DFT results

Formula, Case, Method, Shortest Si–O(carboxyl) bond length [Å], Maximum bond length d(Si–O) to the ligand's carboxyl oxygen [Å], Si–OH₂ distance [Å]
[Si(C2O4)2(H2O)2] species in an aqueous medium, "octahedral, singlet, ligand bound by 4 carboxyl O; ligand, in any protonation state: oxalate", B3LYP-D4/C-PCM with no outer waters, 1.737, 1.764, 1.859